HSE12s predicts that Au$_{\mathrm{Rh}}$ (site 1 of 4) in Rh$_{8}$Pt$_{3}$ [C2/m] (sublattice concentration 1/24) has an average DOS within approximately ±0.4 eV of the Fermi level of 1.033 states/eV per atom. DFT (PBEsol) gives neutral Mo$_{\mathrm{Ti}}$ in TiMo$_{2}$TaSi$_{4}$ [Pmm2] (calculated in a cell of 32 atoms) an average DOS within approximately ±0.4 eV of the Fermi level of 0.517 states/eV per atom. rev-vdW-DF2 predicts that SnPtS2Te2 [P3m1] has an average DOS within approximately ±0.4 eV of the Fermi level of 0.296 states/eV per atom. rVV10 gives Hf$_{\mathrm{Mo}}$ (site 3 of 4) in W$_{2}$Mo$_{7}$Pt$_{3}$ [Pm] (sublattice concentration 1/14) an average DOS within approximately ±0.4 eV of the Fermi level of 0.859 states/eV per atom. vdW-DF-cx gives a neutral H interstitial in IrSn4 [C2/m] (30-atom cell) an average DOS within approximately ±0.4 eV of the Fermi level of 0.366 states/eV per atom. HISS gives Ni$_{2}$Zr$_{2}$Ge$_{3}$ [Cmcm] an average DOS within approximately ±0.4 eV of the Fermi level of 0.279 states/eV per atom. hybrid DFT (HSE06) predicts that SrAu$_{3}$Ge [C2/m] has an average DOS within approximately ±0.4 eV of the Fermi level of 0.337 states/eV per atom. OFR2 gives neutral V$_{\mathrm{Hf}}$ (site 3 of 3) in Hf$_{5}$Te$_{8}$ [C2/m] (calculated in a cell of 26 atoms) an average DOS within approximately ±0.4 eV of the Fermi level of 0.369 states/eV per atom. DFT (PBEsol) gives monoclinic barium bismuth oxide [C2/m] an average DOS within approximately ±0.4 eV of the Fermi level of 0.079 states/eV per atom. DFT (r2SCAN) gives Pt$_{\mathrm{Ni}}$ in Co$_{3}$Ni [P6$_{3}$/mmc] (sublattice concentration 1/6) an average DOS within approximately ±0.4 eV of the Fermi level of 0.670 states/eV per atom, a spin polarization near E$_{F}$ of -60.32 %, a total spin magnetic moment of the cell of 35.7 μ_B and a maximum site-projected spin moment of 1.930 μ_B. DFT (PBEsol) predicts that Sr$_{3}$SbO$_{6}$ [R-3] has an average DOS within approximately ±0.4 eV of the Fermi level of 0.843 states/eV per atom. DFT (PBEsol) predicts that LaZnIn [P31m] has an average DOS within approximately ±0.4 eV of the Fermi level of 0.689 states/eV per atom.